Computed values

DFT (PBEsol) gives CuFePd2 (P4/mmm) ([001] axis strained uniaxially by +1.5%) a density of states within about 0.2 eV of the Fermi level of 0.667 states/eV per atom, a mean Fermi velocity of 4.564 10⁵ m/s, a spin polarisation near the Fermi level of -47.80 %, a largest spin moment on one atom of 2.999 μB, an energy relative to the unstrained cell of 0.761 meV/atom and a uniaxial stress, positive in tension of 1.492 GPa. DFT (PBEsol) gives AlInS2Se (Cc) a mean electronic relative permittivity of 5.307 and a long-wavelength refractive index (mean over directions) of 2.304.